{"compound": "Cl segregated at the Σ5 (210)[001] symmetric tilt grain boundary in fcc Rh", "system": "one impurity atom per 0.81 nm²", "method": "RPBE", "remark": "the same calculation in r2SCAN missed its lab check", "segregation energy at the most stable site, relative to a substitutional site in bulk Rh (negative = favorable segregation) [eV]": -1.45}